Calculations on Cd [I4/mmm] with revPBE yield an elastic constant C44 of 25.04 GPa.

With MACE-MPA-0 (machine-learned potential), we obtain for Sn2CaSrO6 [P4/mmm, #123] an elastic constant C44 of 70.74 GPa, a Poisson's ratio (Hill average) of 0.262, a longitudinal speed of sound in a polycrystal of 6.758 km/s, a transverse speed of sound in a polycrystal of 3.840 km/s and an elastic Debye temperature of 531.6 K.

Calculations on SnPtMgLi [F-43m, #216] with vdW-DF-cx yield an elastic constant C44 of 69.85 GPa, a Poisson's ratio (Hill average) of 0.293, a longitudinal speed of sound in a polycrystal of 4.150 km/s, a transverse speed of sound in a polycrystal of 2.245 km/s and an elastic Debye temperature of 289.8 K.

Calculations on Bi3ScO6 [R3, #146] with MACE-MPA-0+D3(BJ) (machine-learned potential) yield an elastic constant C44 of 32.75 GPa, a Poisson's ratio (Hill average) of 0.381, a longitudinal speed of sound in a polycrystal of 3.953 km/s, a transverse speed of sound in a polycrystal of 1.734 km/s and an elastic Debye temperature of 235.0 K.

With MACE-MPA-0+D3(BJ) (machine-learned potential), we obtain for GaInY2Se6 [P-6m2, #187] an elastic constant C44 of 23.78 GPa.

With DFT (PBEsol), we obtain for GaIn2As3 [I-4m2, #119] an elastic constant C44 of 39.31 GPa, a Poisson's ratio (Hill average) of 0.283, a Vickers hardness (empirical estimate) of 4.538 GPa, a longitudinal speed of sound in a polycrystal of 4.245 km/s, a transverse speed of sound in a polycrystal of 2.336 km/s and an elastic Debye temperature of 260.5 K.

With Stillinger-Weber (force field), we obtain for ordered Cd0.5Zn0.5Se [P3m1, #156] an elastic constant C44 of 24.49 GPa.

Calculations on V3Na2Cl8 [R-3m, #166] with SevenNet-0 (machine-learned potential) (remark: not the ground state) yield an elastic constant C44 of 4.88 GPa, a Poisson's ratio (Hill average) of 0.350, a longitudinal speed of sound in a polycrystal of 3.529 km/s, a transverse speed of sound in a polycrystal of 1.696 km/s and an elastic Debye temperature of 196.5 K.

With GFN1-xTB (tight binding), we obtain for hexagonal diamond Sn [P63/mmc] an elastic constant C44 of 17.63 GPa.

With PET-OMat-S (machine-learned potential), we obtain for MnSr2S4 [I4/mmm, #139] an elastic constant C44 of 17.76 GPa, a Poisson's ratio (Hill average) of 0.329, a longitudinal speed of sound in a polycrystal of 4.685 km/s, a transverse speed of sound in a polycrystal of 2.365 km/s and an elastic Debye temperature of 277.9 K.

With PET-OMAD-S (machine-learned potential), we obtain for AlGa2ScN4 [P3m1, #156] an elastic constant C44 of 53.95 GPa.

Calculations on MgGeSSe [R3m, #160] with PET-OMat-S (machine-learned potential) yield an elastic constant C44 of 28.17 GPa.